NiO (#166), point defect N_O, 1 out of 14 / DFT (PBEsol) / a: 2.917 Å / unit-cell parameter c: 7.072 Å / mean dopant–neighbour distance over the 6 closest atoms: 1.945 Å / volume change per atom: -0.615 %
PtS2 (#164), 2D sheet, 3-layer / DFT-LDA / ionisation energy: 5.3 eV
ordered Si0.75Ge0.25O2 (#1), point defect V_O (q = 0) (site 2 of 8), 24-atom cell, μi = μi(pure element) / PBEsol+D3(BJ) (remark: doubtful: it includes the strain energy of another functional's geometry) / defect formation energy: 4.3 eV
MnFeNi2 (#119), (1 0 0) surface, 5.3 Å thick film / DFT (PBE) / work function Φ: 4.4 eV
ordered AlP0.5As0.5 (#160), (11-20) surface, 17.7 Å thick film / HSE06 hybrid DFT / electron affinity (EA): 4.3 eV
GeBiSbSe4 (#160), 2D sheet, 1-layer / r²SCAN+rVV10 (remark: doubtful) / electron affinity (EA): 4.8 eV
WMoN2 (Imm2), (100) surface, 8.6 Å film / DFT (PBE) / average distance from each atom to its closest neighbor: 2.126 Å / vertical distance between the film's topmost and bottommost nuclei: 7.061 Å / shortest interatomic contact: 2.082 Å
FeSbAs (#31), (1 0 0) surface, 7.6 Å thick film / DFT (PBE) (remark: doubtful) / surface formation energy: 1.1 J/m^2
D03 Fe3Ga, (1 1 0) surface, 6.0 Å thick film / DFT (PBEsol) / net magnetic moment μ: 1.7 μB/atom
ordered Al0.2In0.8As0.6Sb0.4 (#8) / LAK (remark: doubtful: it includes the strain energy of another functional's geometry) / formation enthalpy: -0.4 eV/atom
Al2Ga2P3As (Amm2) / PET-MAD-S 1.6+D3(BJ) (machine-learned potential) / formation enthalpy: -0.6 eV/atom
In3AlP2As2 (Pmm2), N substituting for P (next to 4 In), 1 in 8 / mBJ / calculated width of the largest electronic gap close to EF: 0.998 eV / calculated HOMO-LUMO gap: 0.998 eV
ordered Li2Se0.25S0.75 (#221) / PBE+D3(BJ) / average electron effective mass: 0.43 m_e
ordered Mg0.6Zn0.4O (#71) / r2SCAN meta-GGA / average volume per atom: 9 Å^3/atom
W3SeS5, 2D sheet / DFT (PBE) / largest normal-mode wavenumber at the simulation cell's Brillouin-zone center: 420.0 cm-1
TiAl2 (#65) / WC / near-Fermi-level density of states (DOS, window half-width ≈ 0.2 eV): 0.430 states/eV per atom
Y2In (#194), (11-20) surface, 8.0 Å thick film / DFT (PBEsol) / work function Φ: 3.6 eV
MnMoO4 (P2/c), (001) surface, 4.7 Å film / r2SCAN meta-GGA (remark: not the ground state; doubtful: it includes the strain energy of another functional's geometry) / surface formation energy: 0.7 J/m^2
GaAlO3 (#148), (11-20) surface, 4.9 Å thick film / PW91 (remark: doubtful: it includes the strain energy of another functional's geometry) / surface formation energy: 1.7 J/m^2
zinc-blende AlN, (1 1 0) surface, 7.8 Å thick film / DFT (PBEsol) / electron affinity (EA): 3.1 eV [observed: AlN (wurtzite, P63mc): electron affinity = 1.9 eV (298 K)]
zinc-blende InSb, (1 1 0) surface, 11.5 Å thick film / optB88-vdW / ionisation energy: 4.5 eV [observed: ionisation energy = 4.77 eV (single crystal, (110) face, photoelectric threshold)]
Au, (111)-oriented film, ca. 7 Å thick, outermost gold exchanged for silver / DFT (PBE) / calculated energy gap: 0.0 eV
1T'-MoTe2, 2D sheet, 2-layer / PBE+D3(BJ) / cleaving energy: 0.6 J/m^2
BaSrNF (#160), (11-20) surface, 3.8 Å thick film / DFT (PBE) / calculated min. direct gap: 0.538 eV